1. cubic Fr₂LiCeBr₆ (Fm3̄m): r²SCAN+U Ce atomic magnetic moment μ(Ce) 1.00 Bohr magnetons